Compound	Space group	Case	Functional	Remark	Result
Ni₂STe	P4̄m2	cell parameters taken from Cu₂STe	r2SCAN meta-GGA	-	lowest optical phonon at the zone centre (negative if imaginary) 86.99 cm⁻¹
CdGeP₂ chalcopyrite	-	biaxial ε∥ = +0.5%, (001) plane	PBE0	-	lowest optical phonon at the zone centre (negative if imaginary) 67.76 cm⁻¹
CaS₃	Aea2	-	PET-OMAD-S (machine-learned potential)	-	lowest optical phonon at the zone centre (negative if imaginary) -41.26 cm⁻¹
SrGa₄O₇	C2/c	under uniaxial strain of +1.6% in the [001] direction	r2SCAN meta-GGA	-	lowest optical phonon at the zone centre (negative if imaginary) 76.21 cm⁻¹
LaFe₂Ge₂	I4/mmm	under uniaxial strain of -0.8% in the [100] direction	DFT (PBEsol)	-	lowest optical phonon at the zone centre (negative if imaginary) 117.8 cm⁻¹
Ni₆In₂N	Fm3̄m	-	SOGGA	-	lowest optical phonon at the zone centre (negative if imaginary) 97.67 cm⁻¹
Hf₂RuN₃	Immm	-	r2SCAN meta-GGA	-	lowest optical phonon at the zone centre (negative if imaginary) -75.70 cm⁻¹
CsKF₂	R3̄m	-	DFT (PBEsol)	-	lowest optical phonon at the zone centre (negative if imaginary) 70.37 cm⁻¹; mean electronic relative permittivity 2.272; long-wavelength refractive index (mean over directions) 1.508; birefringence (extraordinary less ordinary index) -0.017
CsYBiH	P3m1	on the lattice of CsInBiH	r2SCAN+D3(BJ)-ATM	-	lowest optical phonon at the zone centre (negative if imaginary) 56.17 cm⁻¹; mean electronic relative permittivity 5.888; long-wavelength refractive index (mean over directions) 2.427; birefringence (extraordinary less ordinary index) -0.334
Cs₂NaIrO₆	Fm3̄m	-	MACE-MPA-0+D3(BJ) (machine-learned potential)	-	lowest optical phonon at the zone centre (negative if imaginary) 80.52 cm⁻¹
RhPdZnAl	P4mm	+1.5% uniaxial strain along [110]	r2SCAN meta-GGA	-	lowest optical phonon at the zone centre (negative if imaginary) 117.9 cm⁻¹
trigonal Se	P3121	-0.75% uniaxial strain along [1-100]	optB88-vdW	doubtful: it relaxed to a cell whose proportions differ from the given one's by over 8%	lowest optical phonon at the zone centre (negative if imaginary) 115.3 cm⁻¹